Calculated properties

[SCAN] Al₂ScInN₄ (space group I-4m2) (remark: doubtful): direction-averaged hole mass m_h (harmonic mean) = 0.581 m₀
[r2SCAN] monoclinic Cu₂SiS₃ (space group Cc), at 2.5 GPa: direction-averaged hole mass m_h (harmonic mean) = 0.707 m₀
[LAK] NbHfSrNaO₆ (space group F-43m), +3% biaxial strain in the (001) plane (remark: doubtful): direction-averaged hole mass m_h (harmonic mean) = 1.591 m₀
[r2SCAN] WZn₂O₄ (space group C2/c): direction-averaged hole mass m_h (harmonic mean) = 0.502 m₀
[HSE06] ScO₂ (space group C2/m), -1.2% biaxial strain in the (001) plane (remark: doubtful): direction-averaged hole mass m_h (harmonic mean) = 2.282 m₀
[PBEsol] C₃H₉Br₂ISe (space group C2/c) (remark: doubtful): direction-averaged hole mass m_h (harmonic mean) = 3.791 m₀
[HSE06] ScLiRb₂H₆ (space group Fm-3m) (remark: doubtful): direction-averaged hole mass m_h (harmonic mean) = 2.027 m₀
[LMBJ] K2MgCl2I2 (space group I4/mmm): direction-averaged hole mass m_h (harmonic mean) = 1.686 m₀
[PBEsol] Pb₂BaTe₃ (space group P-3m1), +0.5% biaxial strain in the (0001) plane: direction-averaged hole mass m_h (harmonic mean) = 0.266 m₀, 50th-percentile optical transition energy = 2.778 eV, elastic strain energy = 0.246 meV per atom, average in-plane stress (tensile positive) = 0.244 GPa
[PBEsol] Pb₃SnNa₄Br₁₂ (space group I4/m): direction-averaged hole mass m_h (harmonic mean) = 0.194 m₀
[r2SCAN] YGaI2Cl2 (space group P-1), -2% biaxial strain in the (001) plane: direction-averaged hole mass m_h (harmonic mean) = 0.734 m₀
[revTPSS] Sn₂La₂O₇ pyrochlore, -3% uniaxial strain along [001], other dimensions held: direction-averaged hole mass m_h (harmonic mean) = 0.970 m₀, elastic strain energy = 11.47 meV per atom, uniaxial stress (tension positive) = -8.401 GPa
[SCAN] AlGa₂InAs₄ (space group I-4): direction-averaged hole mass m_h (harmonic mean) = 0.133 m₀
[r²SCAN+D3(BJ)] C₆I₆ (space group P2₁/c), -0.75% biaxial strain in the (001) plane: direction-averaged hole mass m_h (harmonic mean) = 1.386 m₀, elastic strain energy = 0.236 meV per atom, average in-plane stress (tensile positive) = -0.211 GPa
[PBEsol] BaBiAlS4 (space group C2/m) (remark: doubtful): direction-averaged hole mass m_h (harmonic mean) = 1.449 m₀
[r2SCAN] GaAgS₂ (space group I-42d), on the lattice of AgGaSe2: direction-averaged hole mass m_h (harmonic mean) = 0.534 m₀